Within DFT-PBEsol, Cd substituting for Cu (CdCu) in Cu$_2$FeSnS$_4$ (#121) (sublattice concentration 1/8) (remark: not the ground state; doubtful: the moment doesn't fit the electron count, so bands are partly filled on this k-mesh) is found to have a density of states within about 0.4 eV of the Fermi energy of 0.402 states/eV per atom, a degree of spin polarisation around E$_F$ of -49.36 %, a M$_{tot}$ per cell of 14.51 Bohr magnetons and a maximum site-projected spin moment of 2.881 Bohr magnetons.

Within DFT-HSE06, Pb substituting for Ge (PbGe) in Ni$_2$Ge (#194) (sublattice concentration 1/12) is found to have a density of states within about 0.4 eV of the Fermi energy of 0.393 states/eV per atom.

Bi substituting for Ni (BiNi) (site 1 of 2) in BaNi$_4$O$_8$ (#166) (x_Bi = 25%) was studied in DFT (LDA), where its density of states within about 0.4 eV of the Fermi energy equals 0.341 states/eV per atom, its degree of spin polarisation around E$_F$ equals 46.86 %, its M$_{tot}$ per cell equals 3 Bohr magnetons and its maximum site-projected spin moment equals 0.675 Bohr magnetons.

Within AM05, a neutral O interstitial in TiMo6Al (C2/m) (24-atom cell) is found to have a density of states within about 0.4 eV of the Fermi energy of 0.648 states/eV per atom.

Within HSE12s, Sn substituting for Ge in Ti2Ge (I4/mmm) (1 in 10) is found to have a density of states within about 0.4 eV of the Fermi energy of 0.791 states/eV per atom.

Within HSE06+D3(BJ), a neutral vacancy on the Se sublattice (VSe) (site 1 of 3) in Ti$_2$Mo$_2$S$_5$Se$_3$ (#156) (36-atom supercell) is found to have a density of states within about 0.4 eV of the Fermi energy of 0.133 states/eV per atom.

Hf$_2$ZrW$_3$C$_6$ (#12) was studied in DFT-HSE06, where its density of states within about 0.4 eV of the Fermi energy equals 0.226 states/eV per atom.

Within GAM, Pt substituting for Ru (PtRu) in orthorhombic RuB$_2$ (sublattice concentration 1/8) is found to have a density of states within about 0.4 eV of the Fermi energy of 0.380 states/eV per atom.